Computed values

Q: What does DFT-PBEsol give for the band of the O-H stretch of OH bonded to Si (3 modes per cell) at the reacting site before the step O-H* + HfCl4 → O-HfCl3* + HCl on Si0.5Ge0.5(100) with OH bonded to each dimer's Si and H bonded to its Ge, alternating from side to side along the dimer row (cell covering 1.2 square nanometres) (remark: one random arrangement of the alloy)?
A: The intensity-weighted ⟨ν̃_harm⟩ is 3692 cm^-1.